First-principles data

Compound	System	Method	Remark	log10 of net reaction events per site per second at 150 °C, disregarding competing reactions	log10 of net reaction events per site per second at 250 °C, disregarding competing reactions	log10 of net reaction events per site per second at 350 °C, disregarding competing reactions
amorphous SiO2 with 4.1 OH per 100 Å² of surface	reaction [C4H9O3P]H* + HfCl4 → [C4H9O3P]HfCl3* + HCl at a full inhibitor layer of butylphosphonic acid (bound by BuPO3H2 + OH* → PC4H10O3* + H2O; 3.4 per nm²), supercell area 1.45 nm², p_gas = 10 Pa	transition-state theory on r2SCAN+rVV10	not checked against measurements; a chelated product may be lower; an unconfirmed saddle; one patch of a glass that a learned potential made; the separated products may be too high; the slab has a lower form; with estimated vibrations	1.4	3.8	4.1